DFT results

Within optPBE-vdW, Mn2IrCo2PdAl2 [P4mm] (remark: doubtful: it includes the strain energy of another functional's geometry) is found to have a relative energy E<sub>rel</sub> (reference: P-4m2 ordering) of 45.10 meV per atom. GaIn<sub>3</sub>Sb<sub>4</sub> [I-42m, No. 121] was studied in DFT-PBEsol, where its relative energy E<sub>rel</sub> (reference: P-4m2 ordering) equals -4.246 meV per atom. Hg<sub>4</sub>SSe<sub>2</sub>Te [Pmm2, No. 25] was studied in SCAN+rVV10 (remark: doubtful: it includes the strain energy of another functional's geometry), where its relative energy E<sub>rel</sub> (reference: P-4m2 ordering) equals 2.369 meV per atom. CsK<sub>3</sub>S<sub>2</sub> [Ibam, No. 72] was studied in DFT (r2SCAN), where its relative energy E<sub>rel</sub> (reference: P-4m2 ordering) equals -12.51 meV per atom. Within PET-MAD-S 1.6+D3(BJ) (machine-learned potential), Cd<sub>4</sub>S<sub>2</sub>SeTe [Pmm2, No. 25] is found to have a relative energy E<sub>rel</sub> (reference: P-4m2 ordering) of -3.104 meV per atom. CuPt-type copper gallium sulfide was studied in SevenNet-0 (machine-learned potential), where its relative energy E<sub>rel</sub> (reference: P-4m2 ordering) equals 71.50 meV per atom. CdHgSeTe [Pmm2, No. 25] (Pmm2 configuration, 67% heteroatomic pairs) was studied in SOGGA, where its relative energy E<sub>rel</sub> (reference: P-4m2 ordering) equals 2.868 meV per atom. CdMg<sub>2</sub>Te<sub>4</sub>Zn [I-42m, No. 121] was studied in SCAN+rVV10 (remark: doubtful: it includes the strain energy of another functional's geometry), where its relative energy E<sub>rel</sub> (reference: P-4m2 ordering) equals -3.552 meV per atom.